Simulation summary

Task: estimate the r²SCAN+rVV10+SOC result for a neutral Nb vacancy (next to 8 Nb) in TiTa2Nb5 (I4/mmm) (32-atom cell).
Answer: near-Fermi-level density of states (DOS, window half-width ≈ 0.4 eV) 1.423 states/eV per atom

Q: What does HISS give for a substitutional Mo impurity at the Ti site (Mo_Ti) in hexagonal ordered Zr0.5Ti0.5As (P63mc, hexagonal) (1/8 substitution)?
A: The near-Fermi-level density of states (DOS, window half-width ≈ 0.4 eV) is 0.322 states/eV per atom.

Q: What does DFT-PBEsol give for a neutral Ti-site vacancy (v_Ti) (site 2 of 2) in rhombohedral Ti2VRuO6 (R3, rhombohedral) (40-atom simulation cell, with respect to the elemental phases)?
A: The formation energy is 2.7 eV.

Q: What does DFT-PBEsol give for AuInSb (P3m1)?
A: The ΔHf is -0.1 eV per atom.

Task: estimate the vdW-DF2 result for rhombohedral ScHfP2 (R-3m, rhombohedral).
Answer: near-Fermi-level density of states (DOS, window half-width ≈ 0.2 eV) 0.374 states/eV per atom and mean Fermi speed 6.432 10⁵ m/s

Q: What does PBEsol+DMFT give for orthorhombic VAu6Cu (Pmmm, orthorhombic)?
A: The maximum dynamically screened moment of a d shell in the paramagnetic state is 3.221 μB and the largest unscreened (instantaneous) d-shell local moment is 3.404 μB.

Q: What does DFT-PBEsol give for trigonal Fe2Mn (P-3m1, trigonal)?
A: The Hill shear modulus is 109.6 GPa, the modulus of elasticity (Hill average) is 286.0 GPa, the elastic stiffness c11 is 431.7 GPa, the elastic stiffness c12 is 160.7 GPa, the elastic stiffness c13 is 140.6 GPa and the elastic stiffness c33 is 451.3 GPa.

Q: What does OFR2 give for a neutral Mg-on-In antisite (Mg_In) in hexagonal MgCu2In (P63/mmc, hexagonal) (32-atom simulation cell, with respect to the elemental phases) (remark: doubtful: it includes the strain energy of another functional's geometry)?
A: The formation energy is 0.2 eV.

Task: estimate the DFT-r2SCAN result for monoclinic Sr3Cr2O8(100) surface (C2, monoclinic) (8.6 Å thick layer).
Answer: electron affinity 3.9 eV

Task: estimate the DFT-r2SCAN result for a neutral In-on-Cu antisite (In_Cu) in monoclinic CaCuIn4 (P21/m, monoclinic) (24-atom simulation cell, with respect to the elemental phases).
Answer: formation energy 0.9 eV

Q: What does mBEEF give for a substitutional Sb impurity at the Ni site (Sb_Ni) in cubic V3Ni (Pm-3n, cubic) (1/8 substitution) (remark: doubtful: it includes the strain energy of another functional's geometry)?
A: The substitutional energy is 0.4 eV.

Task: estimate the PET-OMat-S+D3(BJ) (machine-learned potential) result for a substitutional Ge impurity at the B site (Ge_B) in rhombohedral SrGa2B2O7 (R32, rhombohedral) (1/8 substitution).
Answer: substitutional energy 3.4 eV